DFT (r2SCAN) gives the (001) surface plane of HgMgO2 (C2/c) (10.7 Å thick film) a specific surface energy of 0.43 J/m².
HSEsol gives Fe2EuP2 (I4/mmm) a mean density of states in a window of roughly ±0.2 eV centred on E_F of 0.333 states/eV per atom, a spin polarization near the Fermi level of 30.13 % and a highest spin moment of any atom of 6.866 μ_B.